crystal  system  functional  remark  result
α-cristobalite SiO2(101) with 4.9 single Si-OH groups per nm²  reaction O-Si(nPr)Cl2* + H → O-Si(nPr)Cl* + HCl (ligand's removal by a hydrogen atom; following O-H* + Si(nPr)Cl3 → O-Si(nPr)Cl2* + HCl; the grafted Si is bonded to one O of the surface), 1.63 nm² slab cell  HSE06-D3(BJ)//r2SCAN+rVV10  not checked against measurements  reactant adsorption energy (negative if bound) -0.02 eV; energy of the separated products relative to the separated reactants 0.45 eV; product-complex energy relative to the separated reactants (products adsorbed, not yet desorbed) 0.10 eV; desorption energy E_des (gaseous product) 0.36 eV
hydroxylated wurtzite ZnO(0001), with 5.6 bridging OH per nm²  etch step *Zn + *OH + HCl(g) → *Zn-Cl + H2O(g) (HCl turning OH into H2O), 1.08 nm² cell  ωB97M-V//r2SCAN+rVV10  not checked against measurements; the polar slab has an unscreened field  ΔE (separated reactants → separated products) -1.07 eV; reaction energy from the separated reactants to the separated products, at the best site found -1.24 eV; final-state energy before desorption, relative to the separated reactants -2.08 eV; desorption energy of the product molecule 1.02 eV
Ta(110) with one top-layer Ta atom replaced by Cu  -  BEEF-vdW on rescaled rev-vdW-DF2 geometries  the same calculation in rev-vdW-DF2 missed its lab check on pure metals  substitution energy of Cu for Ta relative to bulk Cu and bulk Ta 0.00 eV; seg. energy (ref. like site at depth 4.6 Å, negative favors this site) -0.70 eV
the reaction Ti(N(CH3)2)2Cl2(g) + 2 SiCl4(g) + 4 H2(g) → TiSi2(s) + 2 CH3NCH2(g) + 10 HCl(g)  -  r2SCAN+rVV10//rev-vdW-DF2  this method missed its lab check, putting depositions too far uphill  electronic energy change of the reaction, ΔE 11.28 eV; thermodynamic driving force as ΔG of reaction at 200 °C, each gas at 1 bar 7.37 eV; thermodynamic driving force as ΔG of reaction at 300 °C, each gas at 1 bar 6.63 eV; thermodynamic driving force as ΔG of reaction at 400 °C, each gas at 1 bar 5.89 eV